DFT results

Crystal & Space group & System & Functional & Remark & Result \\
\hline
C$_{8}$H$_{18}$As$_{2}$O$_{4}$ & C2/m, monoclinic & at a pressure of 4 GPa & r²SCAN+D3(BJ) & - & electron effective mass 2.66 electron masses \\
chromium hafnium niobium nitride CrHf$_{2}$NbN$_{4}$ & C2/m, monoclinic & - & GGA-PBEsol & - & volume 10.4 Å³ per atom \\
Fe-Al compound Fe$_{3}$Al$_{4}$ & I4/mmm, tetragonal & - & SevenNet-l3i5 (machine-learned potential) & doubtful: the cell is unstable against strain in DFT & shear modulus (Hill average) 41.64 GPa; Young's modulus (Hill average) 113.1 GPa; elastic constant C11 162.4 GPa; elastic constant C12 120.8 GPa; elastic constant C13 109.0 GPa; elastic constant C33 196.4 GPa \\
strontium rhodium iron silicide Sr$_{2}$RhFeSi$_{2}$ & P-4m2, tetragonal & - & GGA-PBEsol & - & formation energy -0.58 eV per atom \\
Zn$_{2}$SSe & R3m, rhombohedral & at a pressure of 3 GPa & GGA-PBEsol & - & volume 19.9 Å³ per atom \\
Sc-Hf-Ir-Co compound ScHfIrCo & F-43m, cubic & - & GGA-PBEsol & - & magnetic moment 0.20 μB per atom \\
magnesium cadmium iodide Mg$_{2}$CdI$_{6}$ & C2/m, monoclinic & at a pressure of 8 GPa & HSE06+D3 & - & lattice constant a 16.89 Å; lattice constant b 3.927 Å; lattice constant c 7.751 Å; density 6.092 g/cm³; mean distance to the nearest neighbour 2.807 Å; shortest distance from Mg to its first shell of neighbours 2.798 Å \\
Ti-Au-Ga compound TiAu$_{2}$Ga & P4/mmm, tetragonal & - & GGA-PBEsol & - & formation energy -0.32 eV per atom \\
Cs-Ba-Hg-Bi compound CsBaHgBi & F-43m, cubic & constrained to the RbBaHgBi lattice & r²SCAN & - & electron effective mass 0.18 electron masses \\
Cr-Rh compound CrRh$_{3}$ & Pm-3m, cubic & +2.4% uniaxial deformation along [111] & SevenNet-0 (machine-learned potential) & - & volume 14.0 Å³ per atom \\
CaB2Se4 & I4/m & on the lattice of CaB2S4 & GGA-PBEsol & - & calculated band gap 1.40 eV \\
FeCo9Pt2 & P3m1 & - & GGA-PBEsol & - & density 11.73 g/cm³; mean distance to the nearest neighbour 2.448 Å; lattice constant a 2.558 Å; lattice constant c 24.37 Å; mean distance from the Pt site to its 12 nearest neighbours 2.609 Å \\
Cu-Sn compound Cu$_{3}$Sn & P6$_{3}$/mmc, hexagonal & under biaxial strain of +2.4% in the (11-20) plane, other dimensions fixed & r²SCAN & - & mean distance to the nearest neighbour 2.633 Å; shortest distance from Cu to its first shell of neighbours 2.583 Å; longest distance from Cu to its first shell of neighbours 3.052 Å \\
rhombohedral double perovskite TaBiBa$_{2}$O$_{6}$ & - & -2.4% [11-20] uniaxial strain, lateral dimensions fixed & PET-OMat-S (machine-learned potential) & doubtful: the cells may differ in a second way, such as a distortion that only some of them made, so their differences needn't come from the stated change & energy relative to the unstrained cell 3.497 meV/atom; uniaxial stress, positive in tension -3.668 GPa \\
sodium gadolinium selenide NaGdSe$_{2}$ & R-3m, rhombohedral & - & MVS & - & largest spin moment on one atom 6.762 μB \\
La3AgO6 & P2/m & - & r²SCAN & - & transverse speed of sound in a polycrystal 2.227 km/s; elastic Debye temperature 300.4 K \\
Ni2AgS4 & P2/m & - & r²SCAN & - & volume 17.1 Å³ per atom \\
KHCl$_{2}$ & R-3m, rhombohedral & - & AM05 & - & formation energy -1.25 eV per atom \\
Zr-Fe-In compound Zr$_{2}$FeIn$_{3}$ & P6$_{3}$/mmc, hexagonal & - & SOGGA11 & not the ground state & formation energy -0.10 eV per atom \\
bismuth indium telluride Bi$_{3}$InTe$_{6}$ & R3m, rhombohedral & - & PET-OMAD-S+D3(BJ) (machine-learned potential) & - & bulk modulus 44 GPa \\
manganese silicide Mn$_{3}$Si & P6$_{3}$/mmc, hexagonal & - & GGA-PBEsol & not the ground state & elastic constant C44 52.31 GPa; Poisson's ratio (Hill average) 0.354; longitudinal speed of sound in a polycrystal 6.188 km/s; transverse speed of sound in a polycrystal 2.945 km/s; elastic Debye temperature 444.4 K \\
Ti10Zn8InGa & I4/mmm & - & HSE & - & formation energy -0.18 eV per atom \\
SnNS$_{3}$ & R-3, rhombohedral & - & r²SCAN+rVV10 & - & lattice constant a 5.657 Å; lattice constant c 21.63 Å; density 3.805 g/cm³; mean distance to the nearest neighbour 1.898 Å \\
Ba$_{6}$SiGeO$_{2}$ & P4/mmm, tetragonal & - & r²SCAN & - & volume 30.9 Å³ per atom \\